DFT results

| compound | system | functional | remark | result |
|---|---|---|---|---|
| W((CH3)3CN)(N(CH3)2)2 adsorbed on Si-terminated tetragonal WSi2(112) | - | rev-vdW-DF2 | this method missed its lab check | ΔE_form (ref. W(s), CH4(g), NH3(g), H2(g)) 4.04 eV |
| Al(CH3)Br adsorbate on Mo(110) | - | rev-vdW-DF2 | this method missed its lab check; a bond is so stretched that an adsorbate may be little more than its pieces; some starts fell apart, so it may be short-lived | ΔE_form (ref. Al(s), HBr(g), CH4(g), H2(g)) -2.70 eV |
| cyclo-CH(O)CH2CH2CHCHCH2CH2CH_ads at the Ir(211) surface | - | rev-vdW-DF2 | this method missed its lab check | formation energy referenced to gas-phase H2O, CH4 and H2 5.63 eV |
| interstitial H near the Al2O3/Al0.25Ga0.75N(0001) interface | 1.2 Å into the amorphous Al2O3 from interface 1, the Ga face, (0001), of Al0.25Ga0.75N against Al2O3, bonded to 1 O at charge +1, bonded to 1 Al at charge -1, Fermi level at the VBM of Al0.25Ga0.75N, against H2 molecules | HSE06 | one site in one model; its depth differs with its charge; not checked against measurements | formation energy for a defect charge of -1 4.40 eV |